Simulation summary

Crystal, Symmetry, Functional, Calculated band-gap energy [eV]
cubic Mo₆CoCu, #200, AM05+SOC, 0.00